r2SCAN on r2SCAN+rVV10 geometries predicts that an O atom (in a molecule with no bond to the surface; bonded to C; accepting 2 H bonds from O) of intact adsorbed MeCHO on amorphous SiO2 with a surface OH density of 4.1 nm⁻² (coverage = 0.69/nm2) (remark: one small patch, and a learned potential made the glass; the surface is metastable, as it has a lower form; at best metastable, as a reacted form is lower; less sure, as electrons probably drifted into a level that the hole pulls down) has a Bader charge of O with the core hole (hole charge included) of -0.67 e and a core-hole-induced increase in the adsorbate's Bader electron count (overestimates CT) of 0.13.
r2SCAN meta-GGA gives O_i–O_i in cubic Y2O3 (Ia-3) (defect charge of 0) an atoms-in-molecules (AIM) charge of one oxygen atom 4.2 Å from the defect's center of -1.45 e and an atoms-in-molecules (AIM) charge of one oxygen atom 4.3 Å from the defect's center of -1.46 e.
r2SCAN meta-GGA predicts that Ga_Sn–Sb_Sn in tetragonal rutile SnO2 (charge 0, atom: O with 1 Sb at 1.98 Å, 1 Ga at 2.08 Å and 1 Sn at 2.08 Å, 2.0 Å from the defect) has an O Bader charge q (ground state) of -1.27 e and a Bader charge difference Δq of O (defective minus pristine crystal) of 0.02 e.
r2SCAN on r2SCAN+rVV10 geometries predicts that a surface O atom (bonded to H and 2 Hf, and to Hf of the adsorbate; donating an H bond to O; 0.9 Å below the adsorbate-free surface's top heavy atom) beside the adsorbed product of the step N-H* + HfCl4 → N-HfCl3* + HCl on aminated m-HfO2(001) (3.8 μ-NH2 nm⁻², 3.8 μ-OH nm⁻²) (coverage = 0.95/nm2) (remark: the surface is metastable, as it has a lower form; the product may have lower forms) has a ground-state QTAIM charge of O of -1.33 e and a Bader charge of O with the core hole (hole charge included) of -0.88 e.
r2SCAN on r2SCAN+rVV10 geometries gives a surface O atom (bonded to 4 Al; 2.1 Å below the surface's top heavy atom; one of 10 alike) of bare alpha-Al2O3 (1-102) a ground-state QTAIM charge of O of -1.68 e and a Bader charge of O with the core hole (hole charge included) of -0.97 e.
r2SCAN on r2SCAN+rVV10 geometries gives an O atom (in C8H8O2Ru; bonded to C, and to 2 Mo of the surface) of reacted tricarbonyl(1,3-cyclohexadiene)ruthenium (split into C8H8O2Ru (on Mo and O) and CO (on Mo)) on p(2×1)-O/Mo(110) (0.5 ML, threefold hollow) (coverage = 0.89/nm2) (remark: other products may be lower) a ground-state QTAIM charge of O of -1.18 e, a Bader charge of O with the core hole (hole charge included) of -0.77 e and a core-hole-induced increase in the adsorbate's Bader electron count (overestimates CT) of 0.86.
r2SCAN meta-GGA gives an O atom (bonded to 1 Al at 1.87 Å and 3 Hf at 2.18 to 2.21 Å; bonded to the added Al; 4.4 Å into the monoclinic HfO2(010) from the electrode's outer plane) at Al on Hf's site (3.4 Å into the monoclinic HfO2(010) from the electrode's outer plane) in a stack of TiN(001)/m-HfO2(010)/TiN(001) (+7.5 O/nm²) (remark: one small model of the interface) a ground-state QTAIM charge of O of -1.49 e and a core-hole-induced increase in on-site electron occupation for bands within about 1 eV of E_F of 0.00.
r2SCAN on r2SCAN+rVV10 geometries predicts that an O atom (in HMoO3; bonded to Mo; accepting an H bond from O) of the adsorbed product of the step O-MoO2Cl* + H2O → O-MoO2(OH)* + HCl (earlier: MoO2Cl2 binds at O-H and loses Cl as HCl) on amorphous InGaZnO4 with a surface OH density of 6.9 nm⁻² (coverage = 0.86/nm2) (remark: one small patch, and a learned potential made the glass; the surface is metastable, as it has a lower form; the product may have lower forms) has a ground-state QTAIM charge of O of -0.88 e, a Bader charge of O with the core hole (hole charge included) of -0.55 e and a core-hole-induced increase in the adsorbate's Bader electron count (overestimates CT) of 0.35.
r2SCAN on r2SCAN+rVV10 geometries predicts that an O atom (bonded to S) of intact adsorbed MeSO3H on O(2×2)/Ru(0001) surface with hcp-site O at 1/4 ML coverage (coverage = 0.99/nm2) (remark: at best metastable, as a reacted form is lower) has a ground-state QTAIM charge of O of -1.30 e, a Bader charge of O with the core hole (hole charge included) of -0.74 e and a core-hole-induced increase in the adsorbate's Bader electron count (overestimates CT) of 0.29.
r2SCAN meta-GGA predicts that a Sb_Zr center in monoclinic ZrO2 (P21/c) (charge +1, atom: O with 1 Sb at 2.03 Å and 3 Zr at 2.26 to 2.45 Å, 2.0 Å from the defect) has an O Bader charge q (ground state) of -1.31 e and a Bader charge difference Δq of O (defective minus pristine crystal) of 0.05 e.
r2SCAN meta-GGA gives a Nb_Ge center in tetragonal GeO2 (charge +1, atom: O with 2 Ge at 1.89 Å and 1 Nb at 1.97 Å, 2.0 Å from the defect) an O Bader charge q (ground state) of -1.26 e and a Bader charge difference Δq of O (defective minus pristine crystal) of 0.03 e.
r2SCAN meta-GGA gives interstitial O next to interstitial O in β-Ga2O3 (C2/m) (charge +2, on the O site with 3 Ga at 1.84 to 1.94 Å) an average Bader charge of 2 O atoms 0.7 Å from the defect center of -0.15 e, an average Bader charge of 2 O atoms 1.8 Å from the defect center of -0.62 e, a partial charge q from Bader analysis of one Ga atom 2.5 Å away from the defect center, the lower in signed value of 2 types there of 1.93 e, a net Bader charge of one gallium atom located 2.5 Å from the center of the defect, for the higher-valued of 2 kinds of site there of 1.99 e, an atoms-in-molecules (AIM) charge of one oxygen atom 2.5 Å from the defect's center of -1.29 e and an atoms-in-molecules (AIM) charge of one gallium atom 2.6 Å from the defect's center of 1.90 e.
r2SCAN on r2SCAN+rVV10 geometries gives a surface O atom (bonded to H and Si; level with the surface's top heavy atom; one of 4 alike) of Si(100)-(2×1), with one OH and one H on each dimer, and every OH on the same side of the row a ground-state QTAIM charge of O of -1.46 e and a Bader charge of O with the core hole (hole charge included) of -0.86 e.